DFT results

MnNiF4 (space group I4_1md, no. 109) was studied in r2SCAN+U, where its formation energy from the elements equals -2.6 eV atom⁻¹.